According to PET-OMAD-S (machine-learned potential), a neutral N interstitial in Y2ScZr3N6 (space group C2/m) (36-atom cell, from the pure elements) has a formation energy of 2.55 eV.
At the rVV10 level, the V_Ga[0] defect in ordered In0.75Ga0.25Se (space group R3m) (32-atom simulation cell, with respect to the elemental phases) (remark: doubtful) shows a formation energy of 2.18 eV.
According to MACE-MPA-0 (machine-learned potential), the H_i[0] defect in Ga5AlP3As3 (space group P3m1) (36-atom simulation cell, with respect to the elemental phases) has a formation energy of 1.22 eV.
According to r2SCAN, the V_Pd[0] defect in Rh2PdSb (space group I4/mmm) (32-atom simulation cell, with respect to the elemental phases) has a formation energy of 0.24 eV.
According to PET-OMat-S (machine-learned potential), the V_Ag[0] defect in Mg2NiAg (space group Fm-3m) (32-atom simulation cell, with respect to the elemental phases) has a formation energy of 0.69 eV.
According to r2SCAN, a neutral In vacancy (site 4 of 4) in In4GaAl3P8 (space group Pm) (32-atom cell, from the pure elements) (remark: doubtful) has a formation energy of 4.39 eV.
At the LDA level, the V_Mo[0] defect (next to 5 Se and 1 Te) in a sheet of ZrMo2Se4Te2 (27-atom simulation cell, with respect to the elemental phases) (remark: doubtful: it includes the strain energy of another functional's geometry) shows a formation energy of 4.13 eV.
According to PBEsol, the V_Bi[0] defect in Ti4SnBiN2 (space group P-6m2) (32-atom simulation cell, with respect to the elemental phases) (remark: doubtful) has a formation energy of 0.69 eV.